DFT results

amorphous Sb25Ag7Se68 by r2SCAN+rVV10 (remark: a learned potential made the glass) => harmonic cV at 100 K 0.210 J/(g K), harmonic cV at 150 K 0.239 J/(g K), harmonic cV at 200 K 0.252 J/(g K), harmonic cV at 250 K 0.259 J/(g K), harmonic cV at 300 K 0.263 J/(g K), harmonic cV at 400 K 0.267 J/(g K)